DFT results

solid Fe(C5Me5)(C4H4N) (C4H4N has SMILES c1cc[n-]c1), ordered model of a disordered molecular solid, P21/c symmetry, primitive-cell Z = 4
functional: rev-vdW-DF2
ρ: 1.419 g/cm³
unit-cell length along the unique axis: 13.265 angstrom
lowest Γ-point optical phonon wavenumber: 28 cm⁻¹

bare zinc-blende ZnS(110), surface Zn atom (bonded to 3 S, and to Cl and Hf of the adsorbate; 0.5 Å below the adsorbate-free surface's top heavy atom) beside intact adsorbed HfCl4, coverage 0.82 per nm²
functional: r2SCAN+rVV10
smallest bond length d(Zn–S): 2.21 angstrom
longest Zn-S bond distance: 2.33 angstrom
Zn(surface)-Cl(adsorbate) bond distance: 2.38 angstrom
Zn(surface)-Hf(adsorbate) bond distance: 3.06 angstrom

rs-MgO (16-f.u. supercell, 6 Mg replaced with Be), single SQS, zero stress, space group P1
functional: r2SCAN+rVV10
remark: not checked against measurements; the rock-salt cell is probably only metastable; the rock-salt cell is far from its ideal form
Mg effective coordination number: 4.3
largest Mg displacement magnitude u_max from ideal positions: 0.98 angstrom

amorphous Ga-Zn oxide (Ga:Zn = 1:2), O atom (neighbours Ga at 1.79 Å (which has 4 O), Zn at 1.87 Å (4 O), Zn at 1.93 Å (4 O)), defect-free, quenched sample 2, 1 eV broadening, energy scale calibrated to ZnO's measured peak
functional: r2SCAN with a full core hole
remark: such values missed their lab check; a learned potential made the glass
O K-edge absorption onset at a cross section of 0.25 Mb: 532.33 eV
center of gravity of the O K-edge absorption from 528 to 548 eV: 538.67 eV
O K-edge XAS peak position (1st of 2 peaks): 535.4 eV
O K-edge XAS peak position (peak 2 of 2): 544.2 eV

α-GaN, aluminum–manganese defect pair (Al_{Ga}–Mn_{Ga}), charge +1, spin 3/2, about C1 symmetry, nucleus: Ga with 4 N at 1.93 to 2.00 Å, 3.21 Å from the atom with the most spin
functional: HSE06
remark: the isotropic part lacks core polarization
smallest-magnitude principal value of the ⁶⁹Ga hyperfine tensor: 20.8 MHz
⁶⁹Ga principal hyperfine coupling constant (second largest in magnitude): 21.0 MHz
⁶⁹Ga A-tensor eigenvalue of largest magnitude: 25.3 MHz

bromellite (BeO), boron–hydrogen defect pair (B_{Be}–Hᵢ), q = -4, point group C1
functional: PBEsol at r2SCAN's lattice
remark: the structure may be metastable in r2SCAN
B-H bond distance at the defect site: 1.174 angstrom

α-Al₂O₃, tellurium incorporated on the oxygen sublattice (Te_{O}), M_tot = 0 μ_B at q = 0, M_tot = 1 μ_B at q = -1
functional: DD-r2SCAN
remark: one charge is never the lowest (negative U); such values missed their lab check
reorganization energy in charge state 0, from the optimized geometry of charge state -1: 2.76 eV

amorphous In-Ga mixed oxide with a molar In-to-Ga ratio of 1:2, In atom (bonded to 6 O; to 5 O without the defect; 3.23 Å from the defect) at an O vacancy (charge +2; the missing O was bonded to 3 Ga; nearest metals Ga at 2.0 Å, Ga at 2.1 Å, Ga at 2.2 Å, In at 3.2 Å and Ga at 3.7 Å)
functional: LAK on r2SCAN geometries
remark: such values missed their lab check, which had only other elements; a learned potential made the glass; includes a lasting rearrangement of the glass; the sign means little, as η is near 1
indium-115 quadrupolar coupling C_Q: -300 MHz